B2 C1 O1 (space group Pmn21) / derived from r2SCAN and from AFQMC on cohesion (with the RPA's size correction) / volumetric cohesive energy E_coh/V from auxiliary-field QMC 0.919 eV/Å³
Ca2 Li4 Mg1 N6 Si2 (space group C2/m) / derived from r2SCAN and from AFQMC on cohesion (with the RPA's size correction) / volumetric cohesive energy E_coh/V from auxiliary-field QMC 0.421 eV/Å³
Be1 N2 W1 (space group P63mc) / derived from r2SCAN and from AFQMC on cohesion (with the RPA's size correction) / volumetric cohesive energy E_coh/V from auxiliary-field QMC 0.724 eV/Å³